Calculated properties

Compound; Space group; Theory; ρ_calc [g cm⁻³]; E_hull (compound itself excluded from the hull) [meV per atom]; Cohesive energy per atom [eV atom⁻¹]
Na₃AgSn₂(OH)₂F₁₀; P1, No. 1; r2SCAN; 4.02; 20; 3.97